Calculated properties

Formula; Symmetry; Case; Functional; Remark; Result
wurtzite GaN with Sr on 25% of the cation sites and Ti on 25% of the cation sites; -; stress-free, one quasi-random Ga24Sr12Ti12N48 cell, single domain; DFT (PBEsol); not checked against measurements; "piezoelectric stress constant e33 1.22 C/m²; piezoelectric stress constant e31 -0.34 C/m²; piezoelectric stress constant e15 -0.27 C/m²; e31,f piezoelectric coefficient of a substrate-clamped film -0.95 C/m²"
OH-terminated α-cristobalite SiO₂(101) bearing 4.9 single Si–OH groups per square nanometer; -; "C atom (bonded to 3 H and C; 2.6 Å above the adsorbate-free surface's top heavy atom) of intact adsorbed AlEt2Cl, adsorbed at an areal density of 0.61/nm²"; PBEsol ΔSCF on r2SCAN+rVV10 geometries; not checked against measurements; core-level C 1s binding-energy shift (relative to C bonded to 3 H and C in gaseous AlEt2Cl, a mean over 2 such atoms) -1.07 eV
rutile GeO₂; P4₂/mnm, tetragonal; N(O)–V(O) pair, charge +1, nearly C2v symmetry; HSE06 at r2SCAN's lattice; -; mean N–Ge distance (defect N to 2 Ge neighbours) 1.788 angstrom
HfZrO4; Pc; W on Hf's site, polar orthorhombic phase, Hf and Zr in alternate (001) planes, charge -2, spin 1, about C1 symmetry, nucleus: O with 2 Zr at 1.99 to 2.10 Å and 1 W at 2.07 Å, 2.07 Å from the atom with the most spin; hybrid DFT (HSE06); this charge is never the stable one; "principal component of A(¹⁷O) with the smallest absolute value -2.47 MHz; ¹⁷O HFC principal value Aii (second largest in magnitude) 4.25 MHz; ¹⁷O HFC principal value Aii (greatest in magnitude) -7.33 MHz; core contribution to the ¹⁷O Fermi contact term 2.34 MHz"
a shorted capacitor of wurtzite Al0.67Sc0.33N (0001) between Pt(111) electrodes; -; 8 cation planes thick, ordered alloy with zigzag chains of the rarer cation, fcc Pt strained to fit the film, abrupt single-domain model, with Mo in place of the metal of the electrode's first plane at its top interface, polarized toward the top interface; PBEsol on r2SCAN+rVV10 geometries; "not checked against measurements; an electrode reconstructed"; change in the top-interface n-type Schottky barrier height relative to the unmodified interface -0.67 eV
an O vacancy near the interface of amorphous SiO2 on monolayer MoS2; -; 4.5 Å into the amorphous SiO2 from interface 1, total charge +1, reaction: Si-H-Si → Si-Si + H on a nearby anion; r2SCAN+rVV10 + harmonic transition-state theory; "one path at one site in one model; the products have a lower arrangement; only H's modes are counted; no tunnelling; not checked against measurements"; "kinetic isotope effect on the reverse rate constant, kH/kD, at 125 °C 3.9; kinetic isotope effect on the reverse rate constant, kH/kD, at 400 °C 2.3"
wurtzite GaN; P63mc; B on Ga's site next to F on N's site, charge +1, spin 1/2, about C1 symmetry, nucleus: F with 2 Ga at 1.95 to 1.97 Å, part of the defect, 2.59 Å from the atom with the most spin; hybrid DFT (HSE06); "this charge is never the stable one; in a test radical the isotropic part was over 25% off the all-electron value"; "smallest-magnitude principal value of the ¹⁹F hyperfine tensor 1220 MHz; ¹⁹F principal hyperfine coupling constant (intermediate in magnitude) 1227 MHz; ¹⁹F principal hyperfine coupling constant (largest in magnitude) 1515 MHz; core contribution to the ¹⁹F Fermi-contact hyperfine coupling -36.4 MHz"
(0001) face of 4H-SiC with one hydrogen atom bonded to every surface silicon atom; -; etch step (*C)3Si• + CH3F(g) → (*C)3SiF + CH3(g) (the dangling bond taking F from CH3F), 0.98 nm² surface cell; HSE06-D3(BJ)//r2SCAN+rVV10 with a CCSD(T) cluster correction; "this method missed its lab check on barriers; a barrierless path may exist; on the hexagonally stacked one of this polytype's two terraces; semilocal DFT tends to lower or remove radicals' barriers"; "energy barrier from the adsorbed reactants to the transition state 0.88 eV; transition-state energy minus the sum of the isolated reactant energies 0.76 eV; backward barrier from the surface-bound products 2.81 eV"
Mg-doped GaAlAs₂ (P-4m2, 1.4×10²¹ cm⁻³, 12.5% of Ga sites substituted); -; periodically doped ordered alloy, neutral impurities, r2SCAN cell parameters from before doping, excluding SOC; DFT (r2SCAN); the same calculation in HSE06 missed its lab check; "rigid-band optical effective mass of the undoped host along the c axis at the same hole density 0.510 m_0; m_opt,⊥c of the pristine host under rigid-band hole doping to the same carrier concentration 0.510 m_0"
the gas-phase insertion Al(CH3CH(CH3)O)(CH3)2 + SiHCl → Al(CH3CH(CH3)O)(SiHClCH3)(CH3); -; -; ωB97X-D3(BJ); -; "Al···C distance for the cleaved bond in the product 3.72 angstrom; residual Al···C Mayer bond order in the product after cleavage of that bond 0.00; Al–Si internuclear separation for the product's new bond 2.44 angstrom; Al–Si Mayer bond order in the product (new bond) 0.86; Si–C internuclear separation for the product's new bond 1.87 angstrom; Si–C Mayer bond order in the product (new bond) 1.13"
AsGa; -; Be(Ga)–N(As) pair, charge -1, C3v symmetry, local vibrational mode: the highest of 4, shared by the defect's N and Be; PBEsol at r2SCAN's lattice; -; harmonic vibrational frequency (64-site supercell, single k-point) 564 cm^-1
reaction Ru(acac)2(CO)2* → Ru(CH3C(O)CC(CH3)O)(acac)(CO)2* + H* on Al-terminated RuAl(100) precovered with 11.2 H per nm²; -; 1.61 nm² cell, acac: acetylacetonate; r2SCAN+rVV10//rev-vdW-DF2; "the same calculation in rev-vdW-DF2 missed its lab check on clean surfaces' barriers; the barrier may be far too high, as the path may not begin at the reactant's lowest pose; any barrier to entering the layer is left out"; Ea,app (from the gas-phase reactant) -3.29 eV